Computed values

1. TaCuGeSi in P4/nmm: LDA electronic density of states near the Fermi level (within about 0.2 eV) 0.226 states/eV per atom
2. LiTiRhSn in F-43m: HSE06 calculated smallest direct gap 2.096 eV
3. KAlSi in P6_3/mmc: M05-2X calculated energy band gap 2.53 eV
4. CsNaLi4AsP in Pmm2: r²SCAN formation energy from the elements -0.62 eV per atom